First-principles data

Within r2SCAN, a substitutional La impurity at the Si site in beta-Si3N4 (remark: this charge state isn't settled) is found to have a shortest La–N bond length, q = +2 of 2.31 angstrom, a distance of the La atom from the lattice site, charge +2 of 2.30 angstrom, a shortest La–N bond length, q = +1 of 2.31 angstrom, a distance of the La atom from the lattice site, charge +1 of 2.21 angstrom, a shortest La–N bond length, q = -2 of 2.33 angstrom and a distance of the La atom from the lattice site, charge -2 of 2.23 angstrom.